Calculated properties

[HSE06 on r2SCAN geometries] amorphous gallium zinc oxide with an atomic Ga:Zn ratio of 1:5, Zn atom (bonded to 3 O; to 4 O without the defect; 3.00 Å from the defect) at interstitial H (charge -1; as H on metal; nearest metals Zn at 1.6 Å, Zn at 1.8 Å, Zn at 3.0 Å, Zn at 3.0 Å and Zn at 3.2 Å) (remark: such values missed their lab check; a learned potential made the glass; usually not the lowest form at this charge): QCC C_Q for Zn-67 = 51.0 MHz
[HSE06 on r2SCAN geometries] amorphous Ga-Zn oxide (Ga:Zn = 1:2), Zn atom (bonded to 4 O; 3.51 Å from the defect) at an O vacancy with one H 3.8 Å away (charge -1; as H on metal; the missing O was bonded to 2 Ga and 1 Zn; the metals nearest to the vacant site are Zn at 1.7 Å, Ga at 1.8 Å, Zn at 2.1 Å, Zn at 2.4 Å and Zn at 2.8 Å) (remark: such values missed their lab check; a learned potential made the glass; metals trap two of the electrons, and in HSE06 such forms are almost never as stable as charge +1): QCC C_Q for Zn-67 = -24.4 MHz